Formula	Case	Theory	Remark	Core-electron binding energy shift ΔCEBE of In 3d from the In mean in the defect-free film [eV]
amorphous InGaZnO4 of low density (5.24 g/cm³)	In atom (neighbours O at 2.10, 2.15, 2.18, 2.26 and 2.30 Å; H at 1.86 Å; nearest metal Ga at 3.00 Å; 1.86 Å from the defect) at interstitial H (charge -1; as H on metal; nearest metals In at 1.9 Å, In at 2.1 Å, Ga at 3.1 Å, Ga at 3.1 Å and Zn at 3.4 Å)	HSE06 ΔSCF on r2SCAN geometries	not checked against measurements; a learned potential made the glass; usually not the lowest form at this charge; without the cell's charged background, about 0.2 eV higher per unit of positive charge	-0.64